We ran r2SCAN+rVV10 on Pb₆S₅Te (P2/m, #10) and found that its volume per atom is 27.5 A^3/atom.

We ran optB86b-vdW on AlScN₂ (P-4m2, #115) and found that its volume per atom is 12.4 A^3/atom.

We ran PET-OMat-S (machine-learned potential) on Zr3MnIn6 (Pm) and found that its volume per atom is 21.8 A^3/atom.

When Ni₅PdFe₂Mn₂ (Pmmm, #47) is calculated with BEEF-vdW, the volume per atom is 12.3 A^3/atom.

When Ba3LaO4 (Pmn21) is calculated with r²SCAN, the volume per atom is 23.8 A^3/atom.

When Ba₂SiS₅ (Cm, #8) is calculated with PBEsol, the volume per atom is 26.0 A^3/atom.

We ran PBEsol on MgCdS2 (Cm) and found that its volume per atom is 23.5 A^3/atom.

We ran MACE-MPA-0 (machine-learned potential) on Y₂Ba₂SbAs (Cmcm, #63) and found that its volume per atom is 34.3 A^3/atom.

When Cu₂LaF₆ (C2/m, #12) is calculated with r2SCAN+D4, the volume per atom is 14.6 A^3/atom.

When ZrAgCu₂LiSe₄ (P-42m, #111) is calculated with TM, the volume per atom is 22.3 A^3/atom.

When Co₃Si (Cmcm, #63) is calculated with PET-OMat-S (machine-learned potential), the volume per atom is 10.7 A^3/atom.

When CoAuO₂ (R-3m, #166) is calculated with r2SCAN+rVV10, the volume per atom is 10.8 A^3/atom.

When Cu₂Ni₃Ru (P3m1, #156) is calculated with PBEsol, the volume per atom is 11.3 A^3/atom.

We ran PBE0-1/3 on PtSeO₄ (Cmcm, #63) and found that its volume per atom is 11.7 A^3/atom.

We ran PBEsol on SnPb5S3TeSe2 (Cm) and found that its volume per atom is 27.4 A^3/atom.

We ran MACE-MPA-0 (machine-learned potential) on Y₂CaO₂ (I4/mmm, #139) (remark: doubtful: it relaxed to a cell whose proportions differ from the given one's by over 8%) and found that its volume per atom is 24.8 A^3/atom.